Calculated properties

NH2-terminated α-cristobalite SiO2(101) at 4.9 NH2 nm⁻², etch step (*O)SiF3 + HF(g) → *OH + SiF4(g) (HF breaking the last Si-O back bond; once the site has reacted with 2 HF), computational cell spanning 1.63 nm² in the surface plane by HSE06-D3(BJ)//r2SCAN+rVV10 (remark: not checked against measurements; a better way to the gas may need less; the surface is metastable, as it has a lower form) => energy required to desorb the volatile reaction product 0.45 eV
H-terminated Si(100)-(2×1) with one H per dimer atom, reaction Si-H* + SiH2(NMe2)2 → Si-SiH2(NMe2)* + HNMe2 (ligand exchange on a hydrogen-ended surface), calculated in a cell of 1.18 square nanometers by HSE06-D3(BJ)//r2SCAN+rVV10 with a ωB97M-V cluster correction (remark: not checked against measurements; includes a rearrangement after desorption; the by-product is still bonded) => ΔE for desorption of the volatile product -0.22 eV